magnetite (Fe3O4) (Fd-3m), (001) in-plane biaxial strain of +2.4%
functional: r²SCAN
remark: not the ground state
net magnetic moment: 2.00 μB per atom
experiment: unstrained Fe3O4 (cubic, Fd-3m): saturation moment per atom = 0.571 μB

Co (Fm-3m)
functional: GGA-PBE
net magnetic moment: 1.71 μB per atom
experiment: saturation moment per atom = 1.751 μB (fcc, extrapolated from measurements above the hcp-fcc transformation)

tetragonal V3C2F (P-4m2), (001)-plane biaxial strain: +2.4%, cell clamped out of plane
functional: GGA-PBE
net magnetic moment: 0.33 μB per atom

MnVN2Br2 (P-6m2)
functional: rev-vdW-DF2
net magnetic moment: 0.89 μB per atom

cubic Na3CoO3 (I-43m), -2.25% uniaxial strain parallel to [001]
functional: GGA-PBE
net magnetic moment: 0.57 μB per atom

Bi2AlFeO6 (R3), +3% uniaxial strain along [0001], other dimensions held
functional: mBJ
remark: not the ground state
net magnetic moment: 0.50 μB per atom

orthorhombic LiNiRhO4 (Imma)
functional: PBE+U
net magnetic moment: 0.00 μB per atom

rhombohedral Bi2RuFeO6 (R3), (0001) in-plane biaxial strain of -1.5%
functional: GGA-PBEsol
net magnetic moment: 0.39 μB per atom

Ni3SO6 (R3)
functional: LAK
net magnetic moment: 0.20 μB per atom

cubic Gd3La5Ir2Pb2 (F-43m)
functional: PBE+U
net magnetic moment: 0.00 μB per atom

V2S5 (Cmmm), started as Cmmm
functional: LDA
net magnetic moment: 0.10 μB per atom

tetragonal LiCoNbO4 (P4322)
functional: HSE03
net magnetic moment: 0.43 μB per atom

bcc Fe (Im-3m)
functional: RPBE
net magnetic moment: 2.25 μB per atom
experiment: saturation moment per atom = 2.219 μB (bcc, extrapolated to 0 K)

tetragonal AlMn (P4/mmm)
functional: GGA-PBEsol
remark: not the ground state
net magnetic moment: 0.00 μB per atom

CoPdNi (P3m1)
functional: r²SCAN
net magnetic moment: 0.98 μB per atom

cubic BaCrO3 (Pm-3m), in the BaMoO3 lattice
functional: MS2
net magnetic moment: 0.40 μB per atom

tetragonal Mn2FeCoNi12 (I4/mmm)
functional: WC
net magnetic moment: 1.15 μB per atom

Fe2PCl, freestanding sheet, -1% uniaxial strain along the shortest lattice vector
functional: GGA-PBEsol
remark: doubtful: the cells may differ in a second way, such as a distortion that only some of them made, so their differences needn't come from the stated change
net magnetic moment: 1.09 μB per atom

Mn3Co3S8 (R-3m), +1.2% biaxial strain in the (0001) plane
functional: BLYP
net magnetic moment: 0.43 μB per atom

trigonal MgMnTe2 (P3m1), in the MgZnTe2 lattice
functional: GGA-PBEsol
net magnetic moment: 1.25 μB per atom

hexagonal Ce2Ru3Pt3B4 (P6/mmm), -0.75% uniaxial strain parallel to [0001]
functional: GGA-PBEsol
remark: doubtful
net magnetic moment: 0.06 μB per atom

CoVS2Br2, sheet, +2.25% biaxial strain in its plane
functional: HSEsol
remark: doubtful: the run may have ended in a false, metastable or unconverged electronic or spin state
net magnetic moment: 0.34 μB per atom

SrCaRu2O6 (I-42m), -1.6% biaxial strain in the (001) plane
functional: GGA-PBEsol
net magnetic moment: 0.33 μB per atom

tetragonal La3TiAl2O9 (P4/mmm)
functional: RPBE
net magnetic moment: 0.05 μB per atom

tetragonal Mo4FeCoB4 (P4/m), (110)-plane biaxial strain: +2%, cell clamped out of plane
functional: r2SCAN+rVV10
net magnetic moment: 0.37 μB per atom

monoclinic IrCo5 (C2/m), +1.5% strain along [100], no Poisson relaxation
functional: GGA-PBEsol
net magnetic moment: 1.37 μB per atom

trigonal Mo2ReS6 (P3m1)
functional: r2SCAN+rVV10
net magnetic moment: 0.11 μB per atom

trigonal VReS3Se (P3m1), in the SnReS3Se lattice
functional: PBE+D3(BJ)
net magnetic moment: 0.13 μB per atom

B20 MnSi (P213), +1.6% uniaxial strain along [111]
functional: GGA-PBEsol
net magnetic moment: 0.47 μB per atom
experiment: unstrained MnSi (P213): saturation moment per atom = 0.2 μB (magnetization measurement)

TiVP2S6, sheet, +1.6% biaxial strain in its plane
functional: GGA-PBE
remark: doubtful
net magnetic moment: 0.10 μB per atom

cubic PbRuO3 (Pm-3m)
functional: RPBE
net magnetic moment: 0.38 μB per atom

orthorhombic Fe2Pt3Ni3 (Cmmm)
functional: GGA-PBE
net magnetic moment: 1.20 μB per atom